Relaxed structures from a DFT study of the reaction CCl4(g) → CCl3* + Cl* (dissociative adsorption; CCl3 goes to the Sb atom and Cl to the Al atom) at two bonded surface atoms (bare Al and bare Sb) on clean AlSb(110)

They can include metastable forms and reference structures, such as a clean host or a free molecule. Learned potentials proposed many of the starting structures, and made any amorphous part.

A slab (Al30H12Sb30), relaxed in r2SCAN+rVV10 with the first 24 atoms held:
72
Lattice="13.0637 0 0 0 12.3166 0 0 0 30" pbc="T T F"
H 2.177 3.626 6
H 6.532 3.626 6
H 10.886 3.626 6
H 2.177 9.784 6
H 6.532 9.784 6
H 10.886 9.784 6
H 0 0.912 6.114
H 4.355 0.912 6.114
H 8.709 0.912 6.114
H 0 7.071 6.114
H 4.355 7.071 6.114
H 8.709 7.071 6.114
Al 0 0 7.404
Al 4.355 0 7.404
Al 8.709 0 7.404
Sb 2.177 4.619 7.404
Sb 6.532 4.619 7.404
Sb 10.886 4.619 7.404
Al 0 6.158 7.404
Al 4.355 6.158 7.404
Al 8.709 6.158 7.404
Sb 2.177 10.777 7.404
Sb 6.532 10.777 7.404
Sb 10.886 10.777 7.404
Al 2.178 3.004 9.549
Al 6.531 3.003 9.549
Al 10.889 3 9.546
Al 2.178 9.16 9.548
Al 6.532 9.161 9.549
Al 10.887 9.16 9.548
Sb 0.004 1.463 9.606
Sb 4.355 1.464 9.606
Sb 8.709 1.467 9.602
Sb 0.001 7.623 9.605
Sb 4.356 7.623 9.605
Sb 8.709 7.622 9.605
Al 8.712 12.234 11.749
Sb 2.18 4.521 11.761
Sb 6.534 4.521 11.757
Sb 10.886 4.518 11.754
Al 0 6.071 11.751
Al 4.356 6.074 11.753
Al 8.712 6.072 11.752
Sb 2.181 10.677 11.758
Sb 6.534 10.683 11.756
Sb 10.889 10.68 11.757
Al 0.003 12.229 11.752
Al 4.355 12.231 11.754
Sb 0.002 1.486 13.918
Sb 4.353 1.489 13.919
Sb 8.71 1.49 13.915
Sb 0.001 7.645 13.915
Sb 4.357 7.646 13.918
Sb 8.711 7.65 13.915
Al 2.177 3.039 14.015
Al 6.53 3.039 14.011
Al 10.888 3.037 14.008
Al 2.178 9.194 14.011
Al 6.532 9.198 14.009
Al 10.888 9.196 14.01
Al 0.009 5.61 15.581
Al 4.356 5.611 15.584
Al 8.715 5.612 15.577
Al 0.005 11.769 15.584
Al 4.358 11.768 15.582
Al 8.712 11.77 15.581
Sb 2.182 4.329 16.365
Sb 6.536 4.339 16.356
Sb 10.893 4.337 16.355
Sb 2.181 10.489 16.36
Sb 6.536 10.492 16.358
Sb 10.889 10.495 16.358

A slab (Al30CCl4H12Sb30), relaxed in r2SCAN+rVV10 with the first 24 atoms held:
77
Lattice="13.0637 0 0 0 12.3166 0 0 0 30" pbc="T T F"
H 2.177 3.626 6
H 6.532 3.626 6
H 10.886 3.626 6
H 2.177 9.784 6
H 6.532 9.784 6
H 10.886 9.784 6
H 0 0.912 6.114
H 4.355 0.912 6.114
H 8.709 0.912 6.114
H 0 7.071 6.114
H 4.355 7.071 6.114
H 8.709 7.071 6.114
Al 0 0 7.404
Al 4.355 0 7.404
Al 8.709 0 7.404
Sb 2.177 4.619 7.404
Sb 6.532 4.619 7.404
Sb 10.886 4.619 7.404
Al 0 6.158 7.404
Al 4.355 6.158 7.404
Al 8.709 6.158 7.404
Sb 2.177 10.777 7.404
Sb 6.532 10.777 7.404
Sb 10.886 10.777 7.404
Al 2.177 3.003 9.549
Al 6.532 3.002 9.548
Al 6.53 9.16 9.548
Al 10.886 9.158 9.546
Sb -0.001 1.464 9.604
Sb 4.354 1.465 9.604
Sb 8.71 1.464 9.605
Al 10.887 3.005 9.551
Sb 0.001 7.624 9.606
Sb 4.354 7.621 9.61
Sb 8.708 7.624 9.604
Al 2.178 9.161 9.55
Al 4.353 12.227 11.75
Al 8.71 12.221 11.746
Al 13.06 12.221 11.745
Sb 2.173 4.525 11.756
Sb 6.535 4.523 11.755
Sb 10.886 4.536 11.755
Al 0.002 6.083 11.761
Al 4.355 6.063 11.754
Al 8.705 6.082 11.757
Sb 2.177 10.673 11.765
Sb 6.529 10.674 11.761
Sb 10.885 10.668 11.759
Sb 4.354 1.499 13.901
Sb 8.713 1.494 13.894
Sb 13.056 1.497 13.891
Sb 0.006 7.644 13.94
Sb 4.357 7.623 13.926
Sb 8.704 7.643 13.934
Al 2.171 3.038 14.002
Al 6.538 3.039 14.005
Al 10.884 3.047 13.999
Al 2.188 9.196 14.027
Al 6.525 9.196 14.02
Al 10.887 9.19 14.018
Al 8.693 5.596 15.594
Al 13.061 5.589 15.59
Al 4.349 11.791 15.574
Al 8.718 11.788 15.566
Al 13.043 11.795 15.563
Al 4.337 5.687 15.768
Sb 2.156 4.291 16.355
Sb 6.532 4.302 16.351
Sb 10.877 4.323 16.359
Sb 2.158 10.541 16.357
Sb 6.538 10.532 16.353
Sb 10.883 10.506 16.361
Cl 4.316 7.546 17.39
C 3.831 7.158 19.172
Cl 2.083 7.161 19.263
Cl 4.492 5.595 19.587
Cl 4.523 8.438 20.146

A slab (Al30CCl4H12Sb30), relaxed in r2SCAN+rVV10 with the first 24 atoms held:
77
Lattice="13.0637 0 0 0 12.3166 0 0 0 30" pbc="T T F"
H 2.177 3.626 6
H 6.532 3.626 6
H 10.886 3.626 6
H 2.177 9.784 6
H 6.532 9.784 6
H 10.886 9.784 6
H 0 0.912 6.114
H 4.355 0.912 6.114
H 8.709 0.912 6.114
H 0 7.071 6.114
H 4.355 7.071 6.114
H 8.709 7.071 6.114
Al 0 0 7.404
Al 4.355 0 7.404
Al 8.709 0 7.404
Sb 2.177 4.619 7.404
Sb 6.532 4.619 7.404
Sb 10.886 4.619 7.404
Al 0 6.158 7.404
Al 4.355 6.158 7.404
Al 8.709 6.158 7.404
Sb 2.177 10.777 7.404
Sb 6.532 10.777 7.404
Sb 10.886 10.777 7.404
Al 6.534 3.002 9.55
Al 10.887 3.001 9.54
Al 2.173 9.155 9.542
Al 6.526 9.156 9.543
Al 10.896 9.16 9.55
Sb 0 1.463 9.603
Sb 4.352 1.465 9.603
Sb 8.71 1.459 9.608
Al 2.175 3.008 9.554
Sb 0.002 7.613 9.624
Sb 4.352 7.62 9.607
Sb 8.711 7.635 9.598
Sb 6.544 4.544 11.745
Sb 10.89 4.55 11.722
Al 8.715 6.098 11.75
Al 0.001 12.217 11.741
Al 4.347 12.216 11.74
Al 8.702 12.202 11.741
Sb 2.179 4.534 11.762
Al 0.008 6.093 11.806
Al 4.356 6.082 11.765
Sb 2.17 10.659 11.756
Sb 6.521 10.659 11.759
Sb 10.89 10.66 11.773
Sb 0 1.512 13.873
Sb 4.37 1.531 13.857
Sb 8.7 1.471 13.887
Al 10.868 3.022 13.915
Sb 4.343 7.638 13.948
Sb 8.713 7.642 13.942
Al 2.179 3.057 14.012
Al 6.547 3.059 13.986
Sb 13.055 7.592 14.032
Al 2.157 9.179 14.016
Al 6.529 9.187 14.024
Al 10.906 9.183 14.041
Al 4.461 11.847 15.528
Al 4.306 5.591 15.61
Al 8.665 5.573 15.575
Al 8.748 11.778 15.581
Al 13.057 11.823 15.556
Al 13.013 5.646 15.866
Sb 10.79 4.198 16.297
Sb 2.244 10.649 16.255
Sb 2.164 4.274 16.39
Sb 6.492 4.311 16.358
Sb 6.567 10.511 16.364
Sb 10.922 10.512 16.381
Cl 12.331 6.359 18.158
Cl 1.32 8.456 18.347
C 0.465 7.26 19.332
Cl 1.549 6.065 20.009
Cl 12.541 8.009 20.566

A slab (Al30CCl4H12Sb30), relaxed in r2SCAN+rVV10 with the first 24 atoms held:
77
Lattice="13.0637 0 0 0 12.3166 0 0 0 30" pbc="T T F"
H 2.177 3.626 6
H 6.532 3.626 6
H 10.886 3.626 6
H 2.177 9.784 6
H 6.532 9.784 6
H 10.886 9.784 6
H 0 0.912 6.114
H 4.355 0.912 6.114
H 8.709 0.912 6.114
H 0 7.071 6.114
H 4.355 7.071 6.114
H 8.709 7.071 6.114
Al 0 0 7.404
Al 4.355 0 7.404
Al 8.709 0 7.404
Sb 2.177 4.619 7.404
Sb 6.532 4.619 7.404
Sb 10.886 4.619 7.404
Al 0 6.158 7.404
Al 4.355 6.158 7.404
Al 8.709 6.158 7.404
Sb 2.177 10.777 7.404
Sb 6.532 10.777 7.404
Sb 10.886 10.777 7.404
Al 2.177 3.003 9.548
Al 6.532 3.003 9.549
Al 2.179 9.161 9.55
Al 6.53 9.16 9.548
Al 10.886 9.158 9.546
Sb 0 1.464 9.604
Sb 4.354 1.465 9.604
Sb 8.71 1.464 9.604
Al 10.887 3.004 9.55
Sb 0.001 7.625 9.605
Sb 4.355 7.62 9.61
Sb 8.708 7.624 9.604
Al 4.354 12.228 11.75
Al 8.71 12.222 11.746
Al 13.061 12.221 11.746
Sb 2.175 4.525 11.755
Sb 6.537 4.523 11.757
Sb 10.886 4.534 11.754
Al 0.002 6.081 11.757
Al 4.357 6.065 11.756
Al 8.707 6.081 11.757
Sb 2.178 10.673 11.765
Sb 6.53 10.674 11.76
Sb 10.885 10.669 11.759
Sb 4.355 1.5 13.902
Sb 8.714 1.493 13.897
Sb 13.057 1.496 13.892
Sb 0.005 7.644 13.934
Sb 4.356 7.622 13.929
Sb 8.703 7.643 13.934
Al 2.171 3.039 14
Al 6.539 3.04 14.007
Al 10.884 3.046 13.999
Al 2.188 9.196 14.026
Al 6.523 9.195 14.018
Al 10.886 9.19 14.017
Al 8.695 5.596 15.593
Al 13.061 5.592 15.587
Al 4.351 11.791 15.572
Al 8.72 11.786 15.568
Al 13.047 11.793 15.564
Al 4.34 5.689 15.77
Sb 2.156 4.295 16.353
Sb 6.534 4.303 16.355
Sb 10.879 4.324 16.359
Sb 2.161 10.538 16.356
Sb 6.538 10.53 16.351
Sb 10.886 10.504 16.361
Cl 4.333 7.53 17.439
C 3.823 7.095 19.196
Cl 2.074 7.103 19.266
Cl 4.473 5.518 19.582
Cl 4.505 8.346 20.216

A slab (Al30CCl4H12Sb30), relaxed in r2SCAN+rVV10 with the first 24 atoms held:
77
Lattice="13.0637 0 0 0 12.3166 0 0 0 30" pbc="T T F"
H 2.177 3.626 6
H 6.532 3.626 6
H 10.886 3.626 6
H 2.177 9.784 6
H 6.532 9.784 6
H 10.886 9.784 6
H 0 0.912 6.114
H 4.355 0.912 6.114
H 8.709 0.912 6.114
H 0 7.071 6.114
H 4.355 7.071 6.114
H 8.709 7.071 6.114
Al 0 0 7.404
Al 4.355 0 7.404
Al 8.709 0 7.404
Sb 2.177 4.619 7.404
Sb 6.532 4.619 7.404
Sb 10.886 4.619 7.404
Al 0 6.158 7.404
Al 4.355 6.158 7.404
Al 8.709 6.158 7.404
Sb 2.177 10.777 7.404
Sb 6.532 10.777 7.404
Sb 10.886 10.777 7.404
Al 2.179 2.994 9.532
Al 10.887 2.999 9.548
Al 6.532 9.16 9.548
Al 10.879 9.157 9.545
Sb 0.001 1.46 9.603
Sb 4.355 1.46 9.607
Sb 8.707 1.468 9.601
Al 6.53 3.005 9.55
Sb 0 7.629 9.602
Sb 4.357 7.619 9.612
Sb 8.707 7.618 9.606
Al 2.184 9.162 9.553
Sb 2.185 4.547 11.715
Al 13.049 6.072 11.744
Al 4.36 12.214 11.748
Al 13.061 12.209 11.737
Sb 6.537 4.523 11.758
Sb 10.877 4.525 11.759
Al 4.376 6.082 11.774
Al 8.704 6.086 11.769
Sb 2.18 10.66 11.777
Sb 6.539 10.676 11.756
Sb 10.875 10.678 11.751
Al 8.708 12.244 11.754
Al 2.195 2.916 13.837
Sb 4.406 1.46 13.914
Sb 8.703 1.507 13.917
Sb 13.04 1.466 13.891
Sb 8.694 7.665 13.938
Sb 13.056 7.668 13.898
Al 10.882 3.048 14.012
Al 6.539 3.088 14.036
Sb 4.366 7.59 13.954
Al 2.221 9.18 14.048
Al 6.498 9.209 14.023
Al 10.868 9.22 14.018
Al 8.659 5.629 15.606
Al 12.843 5.687 15.597
Al 0.033 11.78 15.595
Al 4.353 11.769 15.619
Al 8.71 11.787 15.583
Sb 2.227 4.643 15.899
Al 4.588 6.073 16.144
Sb 6.553 4.304 16.401
Sb 10.801 4.297 16.406
Sb 2.181 10.478 16.386
Sb 6.544 10.501 16.377
Sb 10.898 10.522 16.362
Cl 0.661 2.236 17.667
C 2.091 3.316 17.704
Cl 3.565 2.307 17.819
Cl 4.381 7.281 17.885
Cl 1.981 4.342 19.144

A slab (Al30CCl4H12Sb30), relaxed in r2SCAN+rVV10 with the first 24 atoms held:
77
Lattice="13.0637 0 0 0 12.3166 0 0 0 30" pbc="T T F"
H 2.177 3.626 6
H 6.532 3.626 6
H 10.886 3.626 6
H 2.177 9.784 6
H 6.532 9.784 6
H 10.886 9.784 6
H 0 0.912 6.114
H 4.355 0.912 6.114
H 8.709 0.912 6.114
H 0 7.071 6.114
H 4.355 7.071 6.114
H 8.709 7.071 6.114
Al 0 0 7.404
Al 4.355 0 7.404
Al 8.709 0 7.404
Sb 2.177 4.619 7.404
Sb 6.532 4.619 7.404
Sb 10.886 4.619 7.404
Al 0 6.158 7.404
Al 4.355 6.158 7.404
Al 8.709 6.158 7.404
Sb 2.177 10.777 7.404
Sb 6.532 10.777 7.404
Sb 10.886 10.777 7.404
Al 2.177 3.003 9.549
Al 6.532 3.002 9.548
Al 6.531 9.16 9.548
Al 10.887 9.158 9.546
Sb -0.001 1.464 9.604
Sb 4.354 1.464 9.605
Sb 8.71 1.464 9.605
Al 10.887 3.005 9.552
Sb 0.001 7.624 9.606
Sb 4.354 7.621 9.61
Sb 8.708 7.625 9.604
Al 2.178 9.161 9.55
Al 8.71 12.221 11.747
Al 13.06 12.221 11.746
Sb 2.173 4.524 11.756
Sb 6.535 4.523 11.755
Sb 10.886 4.536 11.755
Al 0.002 6.083 11.76
Al 4.355 6.063 11.754
Al 8.705 6.082 11.757
Sb 2.177 10.673 11.765
Sb 6.529 10.673 11.761
Sb 10.885 10.668 11.759
Al 4.353 12.228 11.75
Sb 4.355 1.498 13.902
Sb 8.713 1.494 13.894
Sb 13.056 1.497 13.891
Sb 0.006 7.644 13.94
Sb 4.357 7.623 13.926
Sb 8.704 7.643 13.934
Al 2.172 3.037 14.002
Al 6.539 3.039 14.005
Al 10.885 3.048 13.999
Al 2.188 9.196 14.028
Al 6.525 9.196 14.02
Al 10.887 9.191 14.018
Al 8.693 5.596 15.595
Al 13.06 5.59 15.591
Al 4.35 11.791 15.575
Al 8.719 11.789 15.566
Al 13.043 11.795 15.564
Al 4.338 5.686 15.769
Sb 2.155 4.291 16.354
Sb 6.533 4.301 16.352
Sb 10.877 4.324 16.361
Sb 2.158 10.541 16.358
Sb 6.539 10.531 16.353
Sb 10.884 10.505 16.361
Cl 4.314 7.546 17.387
C 3.843 7.161 19.174
Cl 2.096 7.153 19.276
Cl 4.516 5.603 19.589
Cl 4.532 8.449 20.139

A slab (Al30CCl4H12Sb30), relaxed in r2SCAN+rVV10 with the first 24 atoms held:
77
Lattice="13.0637 0 0 0 12.3166 0 0 0 30" pbc="T T F"
H 2.177 3.626 6
H 6.532 3.626 6
H 10.886 3.626 6
H 2.177 9.784 6
H 6.532 9.784 6
H 10.886 9.784 6
H 0 0.912 6.114
H 4.355 0.912 6.114
H 8.709 0.912 6.114
H 0 7.071 6.114
H 4.355 7.071 6.114
H 8.709 7.071 6.114
Al 0 0 7.404
Al 4.355 0 7.404
Al 8.709 0 7.404
Sb 2.177 4.619 7.404
Sb 6.532 4.619 7.404
Sb 10.886 4.619 7.404
Al 0 6.158 7.404
Al 4.355 6.158 7.404
Al 8.709 6.158 7.404
Sb 2.177 10.777 7.404
Sb 6.532 10.777 7.404
Sb 10.886 10.777 7.404
Al 6.531 3.001 9.54
Al 10.885 3.002 9.55
Al 2.182 9.155 9.542
Al 6.523 9.16 9.55
Al 10.892 9.156 9.543
Sb 0.003 1.465 9.603
Sb 4.354 1.463 9.603
Sb 8.708 1.459 9.608
Al 2.179 3.008 9.554
Sb 0.003 7.62 9.606
Sb 4.353 7.613 9.624
Sb 8.707 7.635 9.598
Sb 6.529 4.55 11.723
Sb 10.874 4.544 11.745
Al 0.008 12.216 11.74
Al 4.354 12.217 11.741
Al 8.717 12.202 11.741
Sb 2.176 4.534 11.761
Al 4.347 6.092 11.806
Al 8.704 6.098 11.75
Al 13.062 6.082 11.764
Sb 2.185 10.658 11.756
Sb 6.529 10.661 11.773
Sb 10.898 10.659 11.759
Sb 4.354 1.512 13.873
Sb 8.718 1.471 13.887
Sb 13.048 1.531 13.857
Al 6.551 3.021 13.916
Sb 0.012 7.638 13.948
Sb 8.705 7.642 13.942
Al 2.176 3.058 14.012
Al 10.871 3.059 13.986
Sb 4.363 7.593 14.032
Al 2.197 9.179 14.016
Al 6.512 9.184 14.041
Al 10.889 9.186 14.023
Al 12.958 11.847 15.528
Al 0.049 5.591 15.61
Al 8.753 5.574 15.575
Al 4.361 11.823 15.556
Al 8.671 11.778 15.581
Al 4.408 5.644 15.862
Sb 6.628 4.199 16.296
Sb 2.111 10.649 16.256
Sb 2.191 4.275 16.39
Sb 10.927 4.311 16.358
Sb 6.497 10.512 16.381
Sb 10.852 10.511 16.364
Cl 5.088 6.359 18.166
Cl 3.032 8.452 18.352
C 3.885 7.254 19.337
Cl 2.8 6.056 20.007
Cl 4.866 8.004 20.578

A slab (Al30CCl4H12Sb30), relaxed in r2SCAN+rVV10 with the first 24 atoms held:
77
Lattice="13.0637 0 0 0 12.3166 0 0 0 30" pbc="T T F"
H 2.177 3.626 6
H 6.532 3.626 6
H 10.886 3.626 6
H 2.177 9.784 6
H 6.532 9.784 6
H 10.886 9.784 6
H 0 0.912 6.114
H 4.355 0.912 6.114
H 8.709 0.912 6.114
H 0 7.071 6.114
H 4.355 7.071 6.114
H 8.709 7.071 6.114
Al 0 0 7.404
Al 4.355 0 7.404
Al 8.709 0 7.404
Sb 2.177 4.619 7.404
Sb 6.532 4.619 7.404
Sb 10.886 4.619 7.404
Al 0 6.158 7.404
Al 4.355 6.158 7.404
Al 8.709 6.158 7.404
Sb 2.177 10.777 7.404
Sb 6.532 10.777 7.404
Sb 10.886 10.777 7.404
Al 2.177 3.004 9.549
Al 6.532 3.002 9.548
Al 6.53 9.16 9.548
Al 10.886 9.158 9.546
Sb 0 1.463 9.605
Sb 4.354 1.464 9.605
Sb 8.71 1.464 9.604
Al 10.887 3.004 9.551
Sb 0.001 7.624 9.605
Sb 4.354 7.621 9.61
Sb 8.708 7.624 9.604
Al 2.179 9.161 9.55
Al 4.354 12.227 11.749
Al 8.711 12.222 11.745
Al 13.062 12.221 11.747
Sb 2.175 4.526 11.755
Sb 6.534 4.524 11.754
Sb 10.886 4.534 11.755
Al 0.002 6.082 11.759
Al 4.356 6.067 11.756
Al 8.706 6.08 11.756
Sb 2.179 10.672 11.766
Sb 6.531 10.674 11.76
Sb 10.886 10.669 11.758
Sb 4.355 1.497 13.902
Sb 8.713 1.495 13.893
Sb 13.058 1.496 13.895
Sb 0.005 7.648 13.935
Sb 4.358 7.622 13.932
Sb 8.702 7.643 13.933
Al 2.174 3.038 13.999
Al 6.537 3.041 14.003
Al 10.885 3.046 14.001
Al 2.19 9.194 14.028
Al 6.522 9.196 14.018
Al 10.884 9.191 14.016
Al 8.695 5.595 15.591
Al 13.062 5.596 15.584
Al 4.349 11.789 15.574
Al 8.716 11.79 15.563
Al 13.048 11.791 15.566
Al 4.346 5.688 15.769
Sb 2.158 4.298 16.349
Sb 6.536 4.299 16.355
Sb 10.882 4.328 16.36
Sb 2.161 10.534 16.36
Sb 6.538 10.53 16.351
Sb 10.88 10.508 16.355
Cl 4.346 7.526 17.456
C 3.855 7.083 19.211
Cl 2.107 7.035 19.286
Cl 4.556 5.531 19.61
Cl 4.498 8.362 20.224
